Q: What does r²SCAN give for rhombohedral AgMg$_6$Sr$_2$Zn (space group R$\bar{3}$m, #166) (remark: metallic, and in good metals electrons carry most of the heat)?
A: The Pugh's ratio B/G is 1.63, the longitudinal wave speed c$_L$ is 4.55 km s⁻¹, the transverse sound velocity is 2.64 km s⁻¹, the mean acoustic wave velocity is 2.93 km s⁻¹, the θ$_{Debye}$ is 288 K and the minimum lattice thermal conductivity is 0.60 W m⁻¹ K⁻¹.

Q: What does r²SCAN give for monoclinic Pd$_7$Sc$_3$Si$_4$ (space group C2/m, #12) (remark: metallic, and in good metals electrons carry most of the heat)?
A: The Pugh's ratio B/G is 2.62, the longitudinal wave speed c$_L$ is 5.57 km s⁻¹, the transverse sound velocity is 2.80 km s⁻¹, the mean acoustic wave velocity is 3.14 km s⁻¹, the θ$_{Debye}$ is 373 K and the minimum lattice thermal conductivity is 0.99 W m⁻¹ K⁻¹.

Task: estimate the r²SCAN result for La4Zn2GaAl (space group R-3m) (remark: metallic, and in good metals electrons carry most of the heat).
Answer: Pugh's ratio B/G 1.89, longitudinal wave speed c$_L$ 3.78 km s⁻¹, transverse sound velocity 2.11 km s⁻¹, mean acoustic wave velocity 2.34 km s⁻¹, θ$_{Debye}$ 233 K and minimum lattice thermal conductivity 0.49 W m⁻¹ K⁻¹

Task: estimate the r²SCAN result for tetragonal Lu$_2$MoO$_6$ (space group I$\bar{4}$2m, #121).
Answer: Pugh's ratio B/G 2.97, longitudinal wave speed c$_L$ 5.30 km s⁻¹, transverse sound velocity 2.55 km s⁻¹, mean acoustic wave velocity 2.87 km s⁻¹, θ$_{Debye}$ 359 K and minimum lattice thermal conductivity 1.0 W m⁻¹ K⁻¹